Calculated properties

Task: estimate the PBE result for Cs3GdBr2Cl4 [C2/c].
Answer: magnetic moment 0.7 μB per atom

Q: What does r²SCAN give for HfTaFe3Co intermetallic [R3m]?
A: The volume is 14 Å³ per atom.

Q: What does HSE06 give for cesium vanadium selenide (Cs3VSe4) [I-43m]?
A: The calculated least direct gap is 2.33 eV.

Q: What does HSE06, on the structure from r²SCAN+rVV10, of the electrons alone, at long wavelengths give for Mg4CdS5 [R-3m]?
A: The refractive index in HSE06 is 2.314 and the birefringence in HSE06 is 0.000.

Task: estimate the r²SCAN+rVV10 result for cesium thallium bromide (Cs3TlBr4) [I41/amd].
Answer: formation energy -1.8 eV per atom

Task: estimate the r²SCAN+U result for sodium beryllium titanium chloride (NaBeTiCl7) [P-1] (no spin).
Answer: calculated band gap 3.1 eV

Task: estimate the r²SCAN result for Li4Ca(BO3)2 [Pnnm].
Answer: calculated least direct gap 5.52 eV

Task: estimate the r²SCAN result for perovskite MnVO3 [Pnma].
Answer: volume 10 Å³ per atom

Task: estimate the PBE result for molybdenum nickel arsenide (Mo2Ni4As3) [Amm2] (no spin).
Answer: density 8.99 g/cm³, cohesive energy 4.71 eV/atom and states at Fermi level 0.56 per eV per atom

Task: estimate the r²SCAN+rVV10 result for sodium iron palladium fluoride (NaFePdF6) [R3].
Answer: largest atomic moment 3.93 μB, magnetisation 0.29 T and lead of parallel spins over the best other order 62 meV per magnetic atom

Task: estimate the PBEsol result for PmZnSbO [P4/nmm].
Answer: formation energy -1.7 eV per atom

Q: What does PBE give for barium cadmium germanide (BaCdGe) [Pnma]?
A: The formation energy is -0.5 eV per atom.